We ran SevenNet-0 (machine-learned potential) on LaCuO3 (Pbcm) and found that its bulk modulus B0 is 109 GPa.
When monoclinic ordered Hf0.6Zr0.4S0.4Se1.6 (Cm) is calculated with r2SCAN+D3(BJ), the reciprocal of the direction-averaged inverse hole effective mass is 0.351 m₀.